CH3CH(CH3)OH* → CH3CH(CH2)OH* + H* on EtCp-precovered Rh(111) (1.9 EtCp/nm²) (supercell area of 1.57 nm²) was studied in rev-vdW-DF2 (remark: this method missed its lab check on clean surfaces' barriers; it binds differently on the clean surface; the clean surface's cell may differ in width), where its energy of the transition state less that on the clean surface, both relative to the gas equals 0.25 eV.

the reaction Ru(cymene)(chd)* + O* → Ru(chd)* + cyclo[C(CH(CH3)2)CH(O)CHC(CH3)CHCH]* on Ru(0001) precovered with 5.0 O per nm² (1.59 nm² cell, chd: 1,3-cyclohexadiene, cymene: p-cymene) was studied in RPBE//rev-vdW-DF2 (remark: only an estimate, as no saddle converged; the clean surface's cell may differ in width; the clean surface's value is doubtful), where its energy of the transition state less that on the clean surface, both relative to the gas equals 1.07 eV.

Within r²SCAN+rVV10//rev-vdW-DF2, the SiH4* → SiH3* + H* step on a CoSi(100) slab with Co/Si termination and 2.6 acac per nm² already adsorbed (1.56 nm² cell, acac: acetylacetonate) (remark: the same calculation in rev-vdW-DF2 missed its lab check on clean surfaces' barriers; the barrier may be too high, as the path starts above the reactants' lowest state; the slab's lower magnetic state isn't used; the clean surface's cell may differ in width; the clean surface's value is doubtful) is found to have an energy of the transition state less that on the clean surface, both relative to the gas of 0.68 eV.

Within optB88-vdW//rev-vdW-DF2, the dissociation of adsorbed MoOF4 into adsorbed MoOF3 and F on CO-precovered Mo(110) (10.7 CO per nm²) (supercell area of 1.12 nm²) (remark: the same calculation in rev-vdW-DF2 missed its lab check on clean surfaces' barriers; it binds differently on the clean surface) is found to have an energy of the transition state less that on the clean surface, both relative to the gas of 2.88 eV.

Within r²SCAN+rVV10//rev-vdW-DF2, the reaction Ir(MeCp)(cod)* + O* → Ir(cyclo[CCH2CH2CHCHCH2CH2CH])(MeCp)* + OH* on Ir(111) precovered with 5.0 O per nm² (1.61 nm² cell, cod: 1,5-cyclooctadiene) (remark: the same calculation in rev-vdW-DF2 missed its lab check on clean surfaces' barriers; the clean surface's cell may differ in width) is found to have an energy of the transition state less that on the clean surface, both relative to the gas of -0.02 eV.